KS2O3 [Cc] was studied in r2SCAN, where its average atomic basin volume of potassium from Bader analysis equals 20.4 Å³, its average atomic basin volume of sulfur from Bader analysis equals 16.0 Å³ and its average atomic basin volume of oxygen from Bader analysis equals 18.2 Å³. In3SbTe2 [Immm] was studied in r2SCAN+rVV10, where its average atomic basin volume of indium from Bader analysis equals 22.6 Å³, its average atomic basin volume of antimony from Bader analysis equals 33.4 Å³ and its average atomic basin volume of tellurium from Bader analysis equals 35.9 Å³.